Simulation summary

Within DFT-r2SCAN, a sheet of GaS is found to have an electron affinity (EA) of 3.6 eV.

Within HSEsol, a sheet of GeC is found to have an electron affinity (EA) of 2.5 eV.

Within rev-vdW-DF2, a sheet of SnSSe (-1.2% biaxial strain in its plane) (remark: doubtful) is found to have an electron affinity (EA) of 5.2 eV.

Within DFT-PBE, a two-dimensional (2D) nanosheet of ordered GaSe0.5S0.5 (in-plane strain: -1%, biaxial) (remark: doubtful) is found to have an electron affinity (EA) of 3.9 eV.

Within DFT-PBE, a sheet of BiScSTe2 (+3% biaxial strain in its plane) (remark: doubtful) is found to have an electron affinity (EA) of 5.2 eV.

A two-dimensional (2D) nanosheet of GeRhSnTe6V was studied in PBEsol+U (remark: doubtful), where its electron affinity (EA) equals 4.3 eV.

A sheet of WS2 (-1% biaxial strain in its plane) was studied in DFT-PBEsol, where its electron affinity (EA) equals 3.7 eV.

Within DFT-PBE, a two-dimensional (2D) nanosheet of Bi3SbTe6 is found to have an electron affinity (EA) of 4.5 eV.